DFT results

crystal; space group; case; theory; remark; result
langasite-type Ba3Ga3NbSi2O14; -; -; r2SCAN; -; formation energy -2.9 eV/atom
W5Mo2Te14; Ama2; -; r2SCAN+rVV10; -; magnetic moment 0.0 μB/atom
ThB2O5; Pnc2; -; HSE06; -; magnetic moment 0.0 μB/atom
Hg5Cd5Te2S8; P21; neutral Cd vacancy, Cd-rich; r2SCAN+rVV10; -; formation energy 3.4 eV
Ba3Sr3Mn4Cr2O18; P321; -; r2SCAN; the magnetic order is undecided; "largest atomic moment 2.40 μB; magnetisation 0.12 T; lead of parallel spins over the best other order -99 meV per magnetic atom"
Sr2Pt5B2; P4/mmm; -; LDA; -; "shear modulus 35 GPa; Young's modulus 93 GPa"
Ag7Au11In2; R-3m; -; r2SCAN; -; "density 14.72 g/cm³; energy above competing phases 45 meV/atom; cohesive energy 3.20 eV/atom; states at Fermi level 0.28 per eV per atom"
Sc8InS4; I4/m; -; r2SCAN; -; energy of the cheapest swap of two unlike atoms 2.99 eV
Na4BaSrO4; P-3m1; -; r2SCAN; -; "density 3.98 g/cm³; energy above competing phases 15 meV/atom; cohesive energy 3.90 eV/atom"
Y2CdSe4; Pnma; -; r2SCAN+rVV10; -; bulk modulus 57 GPa
TlGa2(BO3)3; C2/c; -; r2SCAN+rVV10; -; "density 6.11 g/cm³; energy above competing phases 25 meV/atom; cohesive energy 5.66 eV/atom"
Sr3TeSe2; P-3m1; (01-13) surface; r2SCAN+rVV10; -; surface energy 0.7 J/m2
IrAu7Zn8Sn8; P-42m; -; r2SCAN; -; magnetic moment 0.0 μB/atom
Si16C15N; Pm; -; r2SCANh; -; calculated band gap 1.2 eV
HfZrCo2Si8Sb4; I422; -; r2SCAN; -; volume 19 Å³/atom
Hf6Ge7Se7; P2/c; -; r2SCAN+rVV10; -; bulk modulus 107 GPa